First-principles data

Calculations on Na3Nd2TbS6 [C2/m, no. 12] with r2SCAN meta-GGA yield an electron effective mass of 0.55 m_e.

Calculations on Na3YSc2S6 [C2/m, no. 12] with r2SCAN meta-GGA yield an electron effective mass of 0.73 m_e.

With r2SCAN+rVV10, we obtain for CsRb2YBr6 [P21/c] an electron effective mass of 3.50 m_e.

With r2SCAN+U, we obtain for CoGaAlO4 [P4_1, no. 76] an electron effective mass of 0.36 m_e.